- BaSrAg4 [Immm]: r2SCAN hyperbolic spectral bandwidth Δ(ħω) 0.00 eV, average interband ε₂ between 800 and 2500 nm 22
- La3Pt3Al8 [C2/m]: r2SCAN hyperbolic spectral bandwidth Δ(ħω) 0.00 eV, average interband ε₂ between 800 and 2500 nm 39
- Ba2Ag5Ga3 [P-4m2]: r2SCAN hyperbolic spectral bandwidth Δ(ħω) 0.00 eV, average interband ε₂ between 800 and 2500 nm 39
- DyPt2Si2 [P4/nmm]: r2SCAN hyperbolic spectral bandwidth Δ(ħω) 0.00 eV, average interband ε₂ between 800 and 2500 nm 22
- CaHfCu2 [P4/mmm]: r2SCAN hyperbolic spectral bandwidth Δ(ħω) 0.00 eV, average interband ε₂ between 800 and 2500 nm 24
- LaGa2Ge2 [I4/mmm]: r2SCAN hyperbolic spectral bandwidth Δ(ħω) 0.43 eV, average interband ε₂ between 800 and 2500 nm 31
- CaLaN [P4/nmm]: r²SCAN+rVV10 hyperbolic spectral bandwidth Δ(ħω) 0.00 eV, average interband ε₂ between 800 and 2500 nm 9.5
- Sc2Ni9Al [P4/mmm]: r2SCAN hyperbolic spectral bandwidth Δ(ħω) 0.00 eV, average interband ε₂ between 800 and 2500 nm 38